Computed values

Formula	Symmetry	Theory	Remark	Mixing energy relative to TiAl$_{3}$ and NbAl$_{3}$ in the I4/mmm structure [meV/atom]
Ti$_{2}$NbAl$_{9}$	Fmmm, #69	DFT (LDA)	doubtful: it includes the strain energy of another functional's geometry	-1.301